First-principles data

In-doped wurtzite Al0.67Sc0.33N with In on 12.5% of cation sites, stress-free, one Al26Sc16In6N48 SQS, most favourable unconstrained ferroelectric reversal path identified in a cell of 48 f.u. by r2SCAN meta-GGA (remark: not checked against measurements) -> energy barrier for polarization reversal 74.9 meV per formula unit
HfO2 in space group Pca2₁ (No. 29), (111) film, 0% biaxial strain, homogeneous switching via the tetragonal phase by DFT-LDA (remark: not checked against measurements) -> energy barrier for polarization reversal 79.7 meV per formula unit, half of the polarisation reversal 2P_s along the c-axis 56.8 μC/cm2